HSE06 (relaxed in HSE06) + transition-state theory with r²SCAN prefactors predicts that oxygen vacancy in amorphous In–Ga–Zn–O (In:Ga:Zn = 10:1:1) (sample mean) (remark: a learned potential made the glass; not checked against measurements) has a log₁₀(D / cm² s⁻¹) at 100 °C for EF = E_CBM, including trapping at q = 0 of -19.9, a log₁₀(D / cm² s⁻¹) at 200 °C for EF = E_CBM, including trapping at q = 0 of -16.0, a log₁₀(D / cm² s⁻¹) at 300 °C for EF = E_CBM, including trapping at q = 0 of -13.6 and a log₁₀(D / cm² s⁻¹) at 400 °C for EF = E_CBM, including trapping at q = 0 of -11.8.

DD-PBE0 + transition-state theory with r²SCAN prefactors gives amorphous indium tungsten zinc oxide (In:W:Zn = 3:1:2 in atomic ratio) with interstitial hydrogen (155-atom cell, configuration 3) (remark: a learned potential made the glass; the activation energy is too high, to judge by measurements on In-Ga-Zn oxides) a log₁₀(D / cm² s⁻¹) at 100 °C for EF = E_CBM, including trapping at q = -1 of -24.1, a log₁₀(D / cm² s⁻¹) at 200 °C for EF = E_CBM, including trapping at q = -1 of -19.2, a log₁₀(D / cm² s⁻¹) at 300 °C for EF = E_CBM, including trapping at q = -1 of -16.0 and a log₁₀(D / cm² s⁻¹) at 400 °C for EF = E_CBM, including trapping at q = -1 of -13.7.

r²SCAN + transition-state theory gives interstitial H in amorphous In-Zn oxide (In:Zn = 1:2) (156-atom sample no. 7) (remark: a learned potential made the glass; the activation energy is too high, to judge by measurements; corrected for the glass's own relaxation) a log10(D [cm²/s]) (q = +1, T = 100 °C) of -14.7, a log10(D [cm²/s]) (q = +1, T = 200 °C) of -12.0, a log10(D [cm²/s]) (q = +1, T = 300 °C) of -10.2 and a log10(D [cm²/s]) (q = +1, T = 400 °C) of -8.9.

HISS + transition-state theory with r²SCAN prefactors predicts that oxygen vacancy in amorphous In–Ga–Zn–O (In:Ga:Zn = 3:1:1) (168-atom cell, configuration 4) (remark: a learned potential made the glass; not checked against measurements) has a log10(D [cm²/s]) (q = +2, T = 100 °C) of -19.8, a log10(D [cm²/s]) (q = +2, T = 200 °C) of -15.6, a log10(D [cm²/s]) (q = +2, T = 300 °C) of -12.8 and a log10(D [cm²/s]) (q = +2, T = 400 °C) of -10.9.

DD-PBE0 + transition-state theory with r²SCAN prefactors predicts that an H interstitial in amorphous In-Ga-Sn-Zn-O with atomic ratio In:Ga:Sn:Zn = 2:1:1:2 (145-atom cell, configuration 6) (remark: a learned potential made the glass; the activation energy is too high, to judge by measurements on In-Ga-Zn oxides) has a log10(D [cm²/s]) (q = +1, T = 100 °C) of -22.4, a log10(D [cm²/s]) (q = +1, T = 200 °C) of -17.6, a log10(D [cm²/s]) (q = +1, T = 300 °C) of -14.5 and a log10(D [cm²/s]) (q = +1, T = 400 °C) of -12.4.

r²SCAN + transition-state theory gives amorphous indium gallium zinc oxide (In:Ga:Zn = 1:1:2 in atomic ratio) with interstitial hydrogen (162-atom cell, configuration 8) (remark: a learned potential made the glass; the activation energy is too high, to judge by measurements) a log10(D [cm²/s]) (q = +1, T = 100 °C) of -15.7, a log10(D [cm²/s]) (q = +1, T = 200 °C) of -12.7 and a log10(D [cm²/s]) (q = +1, T = 300 °C) of -10.8.

r²SCAN + transition-state theory predicts that interstitial H in amorphous InGaZnO4 of low density (5.53 g/cm³) (168-atom sample no. 4) (remark: a learned potential made the glass; the activation energy is too high, to judge by measurements; corrected for the glass's own relaxation) has a log₁₀(D / cm² s⁻¹) at 100 °C for EF = E_CBM, including trapping at q = -1 of -18.6, a log₁₀(D / cm² s⁻¹) at 200 °C for EF = E_CBM, including trapping at q = -1 of -15.0, a log₁₀(D / cm² s⁻¹) at 300 °C for EF = E_CBM, including trapping at q = -1 of -12.7 and a log₁₀(D / cm² s⁻¹) at 400 °C for EF = E_CBM, including trapping at q = -1 of -11.1.

HSE06 (relaxed in HSE06) + transition-state theory with r²SCAN prefactors predicts that interstitial hydrogen in amorphous indium zinc oxide (In:Zn = 2:1) (168-atom cell, configuration 6) (remark: a learned potential made the glass; the activation energy is too high, to judge by measurements; the highest saddle's energy is only estimated; corrected for the glass's own relaxation) has a log10(D [cm²/s]) (q = +1, T = 100 °C) of -14.3, a log10(D [cm²/s]) (q = +1, T = 200 °C) of -11.7, a log10(D [cm²/s]) (q = +1, T = 300 °C) of -10.1 and a log10(D [cm²/s]) (q = +1, T = 400 °C) of -8.9.

DD-PBE0 + transition-state theory with r²SCAN prefactors gives interstitial hydrogen in amorphous tin zinc oxide (Sn:Zn = 1:2) (154-atom cell, configuration 1) (remark: a learned potential made the glass; the activation energy is too high, to judge by measurements on In-Ga-Zn oxides) a log10(D [cm²/s]) (q = +1, T = 100 °C) of -18.3, a log10(D [cm²/s]) (q = +1, T = 200 °C) of -15.2, a log10(D [cm²/s]) (q = +1, T = 300 °C) of -13.1 and a log10(D [cm²/s]) (q = +1, T = 400 °C) of -11.6.

HISS + transition-state theory with r²SCAN prefactors gives interstitial hydrogen in amorphous gallium zinc oxide (Ga:Zn = 2:1) (sample mean) (remark: a learned potential made the glass; the activation energy is too high, to judge by measurements) a log₁₀(D / cm² s⁻¹) at 100 °C for EF = E_CBM, including trapping at q = -1 of -25.7 and a log₁₀(D / cm² s⁻¹) at 200 °C for EF = E_CBM, including trapping at q = -1 of -20.5.

r²SCAN + transition-state theory predicts that an O vacancy in amorphous In-Ga oxide (In:Ga = 1:2) (180-atom sample no. 4) (remark: a learned potential made the glass; not checked against measurements; corrected for the glass's own relaxation) has a log₁₀(D / cm² s⁻¹) at 100 °C for EF = E_CBM, including trapping at q = 0 of -17.0.

HISS + transition-state theory with r²SCAN prefactors gives H interstitial defect in amorphous Ga2O3 (180-atom cell, configuration 8) (remark: a learned potential made the glass; the activation energy is too high, to judge by measurements) a log10(D [cm²/s]) (q = +1, T = 100 °C) of -17.5, a log10(D [cm²/s]) (q = +1, T = 200 °C) of -14.4, a log10(D [cm²/s]) (q = +1, T = 300 °C) of -12.4 and a log10(D [cm²/s]) (q = +1, T = 400 °C) of -11.0.

DD-PBE0 + transition-state theory with r²SCAN prefactors gives amorphous indium gallium zinc oxide (In:Ga:Zn = 2:1:1 in atomic ratio) with interstitial hydrogen (171-atom cell, configuration 8) (remark: a learned potential made the glass; the activation energy is too high, to judge by measurements) a log10(D [cm²/s]) (q = +1, T = 100 °C) of -22.2, a log10(D [cm²/s]) (q = +1, T = 200 °C) of -18.0 and a log10(D [cm²/s]) (q = +1, T = 300 °C) of -15.2.

HSE06 (relaxed in HSE06) + transition-state theory with r²SCAN prefactors gives interstitial H in amorphous In-W oxide (In:W = 5:1) (165-atom sample no. 3) (remark: a learned potential made the glass; the activation energy is too high, to judge by measurements on In-Ga-Zn oxides) a log₁₀(D / cm² s⁻¹) at 100 °C for EF = E_CBM, including trapping at q = -1 of -16.7, a log₁₀(D / cm² s⁻¹) at 200 °C for EF = E_CBM, including trapping at q = -1 of -13.5, a log₁₀(D / cm² s⁻¹) at 300 °C for EF = E_CBM, including trapping at q = -1 of -11.5 and a log₁₀(D / cm² s⁻¹) at 400 °C for EF = E_CBM, including trapping at q = -1 of -10.1.

r²SCAN + transition-state theory gives interstitial hydrogen in amorphous indium tin oxide (In:Sn = 5:1) (155-atom cell, configuration 4) (remark: a learned potential made the glass; the activation energy is too high, to judge by measurements on In-Ga-Zn oxides) a log10(D [cm²/s]) (q = +1, T = 100 °C) of -21.2, a log10(D [cm²/s]) (q = +1, T = 200 °C) of -17.0, a log10(D [cm²/s]) (q = +1, T = 300 °C) of -14.3 and a log10(D [cm²/s]) (q = +1, T = 400 °C) of -12.4.

HISS + transition-state theory with r²SCAN prefactors gives interstitial hydrogen in amorphous indium titanium oxide (In:Ti = 5:1) (155-atom cell, configuration 5) (remark: a learned potential made the glass; the activation energy is too high, to judge by measurements on In-Ga-Zn oxides) a log10(D [cm²/s]) (q = +1, T = 100 °C) of -18.5, a log10(D [cm²/s]) (q = +1, T = 200 °C) of -14.8, a log10(D [cm²/s]) (q = +1, T = 300 °C) of -12.4 and a log10(D [cm²/s]) (q = +1, T = 400 °C) of -10.6.

HSE06 (relaxed in HSE06) + transition-state theory with r²SCAN prefactors gives amorphous indium aluminum zinc oxide (In:Al:Zn = 3:1:2 in atomic ratio) with interstitial hydrogen (154-atom cell, configuration 2) (remark: a learned potential made the glass; the activation energy is too high, to judge by measurements on In-Ga-Zn oxides) a log10(D [cm²/s]) (q = +1, T = 100 °C) of -19.2, a log10(D [cm²/s]) (q = +1, T = 200 °C) of -15.3, a log10(D [cm²/s]) (q = +1, T = 300 °C) of -12.8 and a log10(D [cm²/s]) (q = +1, T = 400 °C) of -11.1.

DD-PBE0 + transition-state theory with r²SCAN prefactors gives interstitial hydrogen in amorphous indium zinc oxide (In:Zn = 5:1) (174-atom cell, configuration 3) (remark: a learned potential made the glass; the activation energy is too high, to judge by measurements; corrected for the glass's own relaxation) a log₁₀(D / cm² s⁻¹) at 400 °C for EF = E_CBM, including trapping at q = -1 of -9.3.

HSE06 (relaxed in HSE06) + transition-state theory with r²SCAN prefactors gives interstitial hydrogen in amorphous indium gallium oxide (In:Ga = 1:5) (180-atom cell, configuration 2) (remark: a learned potential made the glass; the activation energy is too high, to judge by measurements) a log10(D [cm²/s]) (q = +1, T = 100 °C) of -19.1, a log10(D [cm²/s]) (q = +1, T = 200 °C) of -15.4, a log10(D [cm²/s]) (q = +1, T = 300 °C) of -13.0 and a log10(D [cm²/s]) (q = +1, T = 400 °C) of -11.3.

HSE06 (relaxed in HSE06) + transition-state theory with r²SCAN prefactors gives interstitial hydrogen in amorphous gallium zinc oxide (Ga:Zn = 1:5) (sample mean) (remark: a learned potential made the glass; the activation energy is too high, to judge by measurements) a log10(D [cm²/s]) (q = +1, T = 100 °C) of -18.4.

HSE06 + transition-state theory with r²SCAN prefactors gives amorphous indium silicon zinc oxide (In:Si:Zn = 3:1:2 in atomic ratio) with interstitial hydrogen (sample mean) (remark: a learned potential made the glass; the activation energy is too high, to judge by measurements on In-Ga-Zn oxides) a log₁₀(D / cm² s⁻¹) at 100 °C for EF = E_CBM, including trapping at q = -1 of -17.5, a log₁₀(D / cm² s⁻¹) at 200 °C for EF = E_CBM, including trapping at q = -1 of -14.1, a log₁₀(D / cm² s⁻¹) at 300 °C for EF = E_CBM, including trapping at q = -1 of -12.0 and a log₁₀(D / cm² s⁻¹) at 400 °C for EF = E_CBM, including trapping at q = -1 of -10.4.

HISS + transition-state theory with r²SCAN prefactors gives interstitial H in amorphous In-Sn-Zn oxide (In:Sn:Zn = 1:1:1) (150-atom sample no. 4) (remark: a learned potential made the glass; the activation energy is too high, to judge by measurements on In-Ga-Zn oxides) a log10(D [cm²/s]) (q = +1, T = 100 °C) of -19.7, a log10(D [cm²/s]) (q = +1, T = 200 °C) of -15.8, a log10(D [cm²/s]) (q = +1, T = 300 °C) of -13.2 and a log10(D [cm²/s]) (q = +1, T = 400 °C) of -11.4.

HISS + transition-state theory with r²SCAN prefactors gives H interstitial defect in amorphous In2O3 (180-atom cell, configuration 6) (remark: a learned potential made the glass; the activation energy is too high, to judge by measurements) a log10(D [cm²/s]) (q = +1, T = 100 °C) of -20.8 and a log10(D [cm²/s]) (q = +1, T = 200 °C) of -16.6.

r²SCAN + transition-state theory predicts that amorphous indium gallium zinc oxide (In:Ga:Zn = 3:1:2 in atomic ratio) with interstitial hydrogen (168-atom cell, configuration 2) (remark: a learned potential made the glass; the activation energy is too high, to judge by measurements) has a log10(D [cm²/s]) (q = +1, T = 100 °C) of -21.5, a log10(D [cm²/s]) (q = +1, T = 200 °C) of -17.4, a log10(D [cm²/s]) (q = +1, T = 300 °C) of -14.6 and a log10(D [cm²/s]) (q = +1, T = 400 °C) of -12.6.